* GaAlTiO5 [Amm2], (0 1 1) facet: r2SCAN surface energy σ 1.16 J/m2